When an O atom (bonded to 2 In and 2 Zn; 3.33 Å from the defect) at an O vacancy (charge 0; the missing O was bonded to 1 In, 1 Ga and 1 Zn; nearest metals In at 1.6 Å, Ga at 1.7 Å, Zn at 2.2 Å, Zn at 3.0 Å and Ga at 3.6 Å) in InGaZnO4 in the amorphous phase is calculated with DFT (r2SCAN) (remark: such values missed their lab check; a learned potential made the glass), the quadrupole coupling C_Q of ¹⁷O is 1.88 MHz and the field-gradient asymmetry η is 0.29.
When an O atom (bonded to 1 In, 1 Ga and 2 Zn at 1.86 to 2.32 Å) in amorphous In-Ga-Zn oxide (In:Ga:Zn = 1:3:2) (defect-free, quenched sample 7) is calculated with DFT (r2SCAN) (remark: such values missed their lab check; a learned potential made the glass), the quadrupole coupling C_Q of ¹⁷O is -2.19 MHz and the field-gradient asymmetry η is 0.84.
We ran LAK on r²SCAN geometries on an O atom (bonded to 1 In, 1 Ga and 2 Zn; 3.69 Å from the defect) at interstitial H (charge -1; as H on metal; nearest metals In at 1.8 Å, Ga at 2.2 Å, Ga at 2.7 Å, Zn at 3.1 Å and In at 3.1 Å) in amorphous In-Ga-Zn oxide (In:Ga:Zn = 1:2:1) (remark: such values missed their lab check; a learned potential made the glass; usually not the lowest form at this charge) and found that its quadrupole coupling C_Q of ¹⁷O is -1.67 MHz.
When an O atom (bonded to 3 Ga; to 3 Ga and 1 Zn without the defect; 2.71 Å from the defect) at an O vacancy (charge +2; the missing O was bonded to 1 In and 2 Ga; nearest metals Ga at 2.6 Å, In at 2.7 Å, Ga at 3.1 Å, Ga at 3.3 Å and Zn at 3.4 Å) in a-In–Ga–Zn–O with cation ratio In:Ga:Zn = 1:4:1 is calculated with DFT (r2SCAN) (remark: such values missed their lab check; a learned potential made the glass; includes a lasting rearrangement of the glass), the quadrupole coupling C_Q of ¹⁷O is 5.87 MHz and the field-gradient asymmetry η is 0.71.
When an O atom (bonded to 3 Ga; 3.00 Å from the defect) at interstitial H (charge +1; as a hydroxyl; nearest metals Ga at 2.3 Å, Ga at 2.3 Å, Ga at 2.5 Å, Ga at 2.9 Å and In at 3.2 Å) in a-In-Ga-O (cation ratio In:Ga = 1:1) is calculated with HSE06 on r²SCAN geometries (remark: such values missed their lab check; a learned potential made the glass), the quadrupole coupling C_Q of ¹⁷O is 5.26 MHz.
When an O atom (bonded to 2 In and 1 Zn; to 3 In and 1 Zn without the defect; 1.85 Å from the defect) at interstitial H (charge -1; as a hydroxyl; nearest metals In at 2.6 Å, Zn at 2.6 Å, In at 2.7 Å, In at 2.8 Å and Zn at 2.9 Å) in a-In–Ga–Zn–O with cation ratio In:Ga:Zn = 10:1:1 is calculated with DFT (r2SCAN) (remark: such values missed their lab check; a learned potential made the glass; it may ionize in a larger cell; metals trap two of the electrons, and in HSE06 such forms are almost never as stable as charge +1), the quadrupole coupling C_Q of ¹⁷O is 3.78 MHz and the field-gradient asymmetry η is 0.18.
When an O atom (bonded to 2 In and 1 Ga; 3.54 Å from the defect) at interstitial H (charge -1; as a hydroxyl; nearest metals In at 2.5 Å, Zn at 2.5 Å, In at 2.9 Å, Zn at 3.0 Å and In at 3.2 Å) in a-In–Ga–Zn–O with cation ratio In:Ga:Zn = 2:2:1 is calculated with DFT (r2SCAN) (remark: such values missed their lab check; a learned potential made the glass; metals trap two of the electrons, and in HSE06 such forms are almost never as stable as charge +1; includes a lasting rearrangement of the glass), the quadrupole coupling C_Q of ¹⁷O is 5.41 MHz and the field-gradient asymmetry η is 0.20.